With r2SCAN, we obtain for FeTeCl$_7$ (space group P1) (pressurized to 2 GPa) a calculated bandgap of 1.7 eV.

Calculations on Sr$_2$MgTe$_3$ (space group P$\bar{3}$m1) (P$\bar{3}$m1 ordering, 17% unlike pairs) with HSE06 yield a configurational energy relative to the ordered P$\bar{3}$m1 structure containing 33% unlike pairs of 5.294 meV atom⁻¹.

Calculations on CaPb$_2$Te$_3$ (space group C2/m) with r2SCAN yield an energy relative to the Immm ordering of 3.652 meV atom⁻¹.

Calculations on V$_4$Mo$_3$Os$_2$ (space group P$\bar{3}$m1) (pressurized to 8 GPa) with r2SCAN yield a density of states within about 0.2 eV of the Fermi energy of 0.556 states/eV per atom.

With PBEsol, we obtain for In$_5$Ga$_3$P$_8$ (space group C2/m) a density of states within about 0.4 eV of the Fermi energy of 0.449 states/eV per atom.

Calculations on Ba$_2$MnN$_3$ (space group P$\bar{1}$) with PBEsol (remark: doubtful) yield a formation energy per atom of -0.9 eV atom⁻¹.

With r2SCAN, we obtain for Sc$_6$SnTe$_4$S (space group C2/m) an average Sn-site bond length (6 nearest neighbors) of 2.885 Å.

Calculations on MgCd$_2$HgS$_4$ (space group I$\bar{4}$2m) with LDA yield an atomic volume of 24 Å^3/atom.

As measured, TaC (face centered cubic, Fm-3m) has a Poisson's ratio of 0.24. Calculations on WC-type tantalum monocarbide with HSE06 yield a C$_{13}$ of 133.3 GPa, a C$_{33}$ of 836.8 GPa, a C$_{44}$ of 80.24 GPa, a ν$_{VRH}$ of 0.295, an isotropic aggregate V$_P$ of 6.057 km/s and a polycrystalline shear wave velocity of 3.269 km/s.

With r2SCAN, we obtain for CoFeBi$_2$O$_8$ (space group Cmmm) (+1.5% (100) biaxial strain) an a-axis length of 6.458 Å, a unit-cell parameter b of 6.629 Å, a c-axis length of 6.668 Å, a density ρ of 7.687 g cm⁻³, an average distance from each atom to its closest neighbor of 1.934 Å and a minimum distance from Bi to its nearest neighbors of 2.146 Å.

With HSE06, we obtain for CdMg$_2$ZnS$_4$ (space group P3m1) (P3m1 ordering, 30% unlike pairs) an atomic volume of 23 Å^3/atom.

With optB88-vdW, we obtain for MgIrRhAl (space group F-43m) (+2% biaxial strain in the (001) plane) an atomic volume of 15 Å^3/atom.

Calculations on Sn$_9$Si$_2$C (space group P3m1) (uniaxial [1$\bar{1}$00] strain of -2.4%) with r2SCAN yield a mean transverse strain ε$_{trans}$ of 0.613 %.

Calculations on Ti$_3$SiGe (space group Cmcm) with HSE06 (remark: without LO-TO splitting) yield an ω$_{max}$(Γ) of 424 cm⁻¹.

Calculations on HfTa$_4$C$_3$N (space group Cm) (uniaxial [100] strain of -0.5%) with PET-OMAD-S (machine-learned potential) yield an atomic volume of 12 Å^3/atom.

Experimentally, unstrained Mn2B (phase not stated) has a band gap of 0 eV (a metal, no gap). Calculations on Mn$_2$B (dimanganese boride) (space group I4/mcm) (+3% biaxial strain in (001), no Poisson relaxation) with r2SCAN+rVV10 yield a calculated bandgap of 0.0 eV.

Calculations on C8H6Te2 (space group P21/c) (at 1 GPa) with r2SCAN+D3(BJ) yield a harmonic average of the effective mass of holes over crystal directions of 0.912 m₀.

With SevenNet-0 (machine-learned potential), we obtain for Pb$_2$FeTaO$_6$ (lead ferrotantalate) (space group P4/mmm) (-1.2% (110) biaxial strain) (remark: not the ground state) an atomic volume of 13 Å^3/atom.

Calculations on AlSCl (space group R3m) with M06-HF yield a calculated direct band gap of 10.51 eV.

Calculations on Ti$_2$MoRh (space group Fm$\bar{3}$m) with AM05 yield a density of states within about 0.2 eV of the Fermi energy of 0.936 states/eV per atom and a Fermi velocity averaged over the Fermi surface of 3.456 10⁵ m/s.

Calculations on Mg$_2$SiSe$_4$ (space group Fd$\bar{3}$m) with LDA yield a G$_H$ of 30.25 GPa, an E$_{Hill}$ of 78.88 GPa, a C$_{11}$ of 96.88 GPa, a C$_{12}$ of 52.10 GPa, a C$_{44}$ of 37.00 GPa and a ν$_{VRH}$ of 0.304.

Calculations on Ta6Te (space group C2/c) with MS1 (remark: doubtful: it includes the strain energy of another functional's geometry) yield a formation energy per atom of 0.1 eV atom⁻¹.

With PBEsol, we obtain for WZrTiSe6 (space group Cm) a density of states within about 0.2 eV of the Fermi energy of 0.538 states/eV per atom.

Calculations on LaScOSe$_2$ (space group P4/nmm) with TASK yield a calculated direct band gap of 0.858 eV.

With LDA, we obtain for Zr$_6$N (space group P$\bar{3}$1m) (uniaxial [11$\bar{2}$0] strain of -0.5%) a density of states within about 0.2 eV of the Fermi energy of 0.949 states/eV per atom.

With TASK, we obtain for Co$_2$PtNi$_3$ (space group P3m1) (-2.4% (0001) biaxial strain) a magnetic moment of 1.0 μB/atom.

With r2SCAN, we obtain for Re3Pt12Ni (space group P4/mmm) a magnetic moment of 0.4 μB/atom.

With r2SCAN, we obtain for Co$_3$NiGa$_2$ (space group P$\bar{3}$m1) (with the lattice vectors of Rh$_3$NiGa$_2$) an average distance from each atom to its closest neighbor of 2.513 Å and an average Co-site bond length (14 nearest neighbors) of 2.748 Å.

With PBEsol, we obtain for AuGe$_4$ (space group Ccce) an atomic volume of 19 Å^3/atom.

With PBEsol, we obtain for La$_2$Zr$_2$SiO$_9$ (space group C2/m) an atomic volume of 14 Å^3/atom.

Calculations on Rh$_2$Cu$_4$Al$_9$ (space group P$\bar{3}$m1) with r2SCAN yield a density ρ of 5.229 g cm⁻³, an average distance from each atom to its closest neighbor of 2.463 Å, an a-axis length of 4.139 Å, a c-axis length of 15.05 Å and an average Rh-site bond length (11 nearest neighbors) of 2.607 Å.

With HSE06+D3, we obtain for C$_6$H$_3$I$_3$ (space group C2/c) a calculated bandgap of 3.4 eV.